{"formula": "clean m-HfO2(-111)", "case": "Cl atom (bonded to Zr, and to 2 Hf of the surface) of intact adsorbed ZrCl4, coverage 0.76 × 10¹⁴ cm⁻²", "xc": "PBEsol ΔSCF on r2SCAN+rVV10 geometries", "remark": "its lab check passed, but had no case like this; partly dissociated, with a bond stretched by over 18%", "Cl 2p3/2 binding energy (referenced to the vacuum level of the adsorbate-free surface, calibrated to one measured line) [eV]": 203.78}
{"formula": "clean NiSi(010) (Pnma setting, b the shortest axis)", "case": "Cl atom (in Cl2P; bonded to P, and to Ni of the surface) of reacted PCl3 (split into Cl2P (on Ni and Si) and Cl (on Si)), coverage 0.89 × 10¹⁴ cm⁻²", "xc": "RPBE ΔSCF on r2SCAN+rVV10 geometries", "remark": "its lab check passed, but had no case like this; the thin slab distorts; the surface is metastable, as it has a lower form; other products may be lower", "binding energy of the Cl 2p3/2 photoemission line (zero at the Fermi level, calibrated using one measured line) [eV]": 199.36}
{"formula": "p(2×2) asymmetric-dimer reconstruction of clean Si(100)", "case": "Cl atom (in Cl5Si2; bonded to Si; Cl-Si 2.09 Å) of reacted Si2Cl6 (split into Cl5Si2 (on Si) and Cl (on Si)), coverage 0.85 × 10¹⁴ cm⁻²", "xc": "r2SCAN ΔSCF on r2SCAN+rVV10 geometries", "remark": "its lab check passed, but had no case like this; other products may be lower", "Cl 2p3/2 binding energy (referenced to the vacuum level of the adsorbate-free surface, calibrated to one measured line) [eV]": 205.19}
{"formula": "clean amorphous InGaZnO4", "case": "Cl atom (bonded to Ta; Cl-Ta 2.26 Å; one of 2 alike) of intact adsorbed TaCl5, coverage 0.86 × 10¹⁴ cm⁻²", "xc": "HSE06 ΔSCF on r2SCAN+rVV10 geometries", "remark": "its lab check passed, but had no case like this; one small patch, and a learned potential made the glass; partly dissociated, with a bond stretched by over 18%; a bond of the surface opens", "Cl 2p3/2 binding energy (referenced to the vacuum level of the adsorbate-free surface, calibrated to one measured line) [eV]": 205.40}
{"formula": "clean Mo(110) surface", "case": "Cl atom (bonded to 3 Mo of the surface) of adsorbed atomic Cl, coverage 0.89 × 10¹⁴ cm⁻²", "xc": "RPBE ΔSCF on r2SCAN+rVV10 geometries", "binding energy of the Cl 2p3/2 photoemission line (zero at the Fermi level, calibrated using one measured line) [eV]": 199.40}
{"formula": "bare Rh(111)", "case": "Cl atom (bonded to Si, and to Rh of the surface) of intact adsorbed SiCl2, coverage 1.01 per nm²", "xc": "r2SCAN ΔSCF on r2SCAN+rVV10 geometries", "remark": "its lab check passed, but had no case like this; at best metastable, as a reacted form is lower", "binding energy of the Cl 2p3/2 photoemission line (zero at the Fermi level, calibrated using one measured line) [eV]": 198.75}
{"formula": "(111)-oriented bixbyite Y2O3 with a bare surface", "case": "Cl atom (bonded to 3 Y of the surface) of reacted MoO2Cl2 (split into ClMoO2 (on O and Y) and Cl (on Y)), coverage 0.52 × 10¹⁴ cm⁻²", "xc": "HSE06 ΔSCF on r2SCAN+rVV10 geometries", "remark": "its lab check passed, but had no case like this; other products may be lower", "Cl 2p3/2 binding energy (referenced to the vacuum level of the adsorbate-free surface, calibrated to one measured line) [eV]": 203.17}
{"formula": "bare Ru(0001)", "case": "Cl atom (bonded to 3 Ru of the surface; one of 3 alike) of reacted Si2Cl6 (split into ClSi (on Ru), 3 × Cl (on Ru) and Cl2Si (on Ru)), coverage 0.99 per nm²", "xc": "PBEsol ΔSCF on r2SCAN+rVV10 geometries", "remark": "its lab check passed, but had no case like this; other products may be lower", "binding energy of the Cl 2p3/2 photoemission line (zero at the Fermi level, calibrated using one measured line) [eV]": 199.02}
{"formula": "bare bixbyite In2O3(111)", "case": "Cl atom (in Cl3Hf; bonded to Hf, and to In of the surface) of the adsorbed product of the step HfCl4 → HfCl3* + Cl*, coverage 0.56 per nm²", "xc": "HSE06 ΔSCF on r2SCAN+rVV10 geometries", "remark": "its lab check passed, but had no case like this; the product may have lower forms", "Cl 2p3/2 binding energy (referenced to the vacuum level of the adsorbate-free surface, calibrated to one measured line) [eV]": 203.56}
{"formula": "hydroxylated α-Al2O3(0001) termination with 15.3 μ-OH/nm²", "case": "Cl atom (in Cl2HHfO; bonded to Hf; accepting an H bond from O; Cl-Hf 2.46 Å) of the adsorbed product of the step O-HfCl3* + H2O → O-HfCl2(OH)* + HCl (earlier: HfCl4 binds at O-H and loses Cl as HCl), coverage 0.73 × 10¹⁴ cm⁻²", "xc": "HSE06 ΔSCF on r2SCAN+rVV10 geometries", "remark": "its lab check passed, but had no case like this; the product may have lower forms", "Cl 2p3/2 binding energy (referenced to the vacuum level of the adsorbate-free surface, calibrated to one measured line) [eV]": 202.55}
{"formula": "HfO2/Si(001)", "case": "added Cl atom (bonded to 1 Si at 2.08 Å; 1.3 Å into the amorphous HfO2 from the interface) at a Si dangling bond (backed by three Si) with added Cl (charge 0; 0.3 Å into the amorphous HfO2 from the interface) in a stack", "xc": "PBEsol ΔSCF on HSE06 geometries", "remark": "atoms' shifts narrowly missed their lab check; one small model of the interface", "Cl 2p3/2 binding energy relative to the Si valence band maximum, calibrated to one experimental peak [eV]": 198.76}
{"formula": "hydroxylated α-cristobalite SiO2(101) (single silanols, 4.9 OH/nm²)", "case": "Cl atom (in C3H7Cl2Si; bonded to Si; accepting an H bond from O; one of 2 alike) of the adsorbed product of the step O-H* + Si(nPr)Cl3 → O-Si(nPr)Cl2* + HCl, coverage 0.61 × 10¹⁴ cm⁻²", "xc": "PBEsol ΔSCF on r2SCAN+rVV10 geometries", "remark": "its lab check passed, but had no case like this; the product may have lower forms", "Cl 2p3/2 binding energy (referenced to the vacuum level of the adsorbate-free surface, calibrated to one measured line) [eV]": 205.73}